Simulation summary

At the PBE0-D3(BJ)//ωB97X-D3(BJ) level, the gas-phase dissociative ionization e⁻ + GaBr3(thf) → GaBr2(thf)⁺ + Br + 2 e⁻ (thf: tetrahydrofuran) (remark: not checked against measurements) shows a 0 K thermochemical threshold energy of 10.02 eV.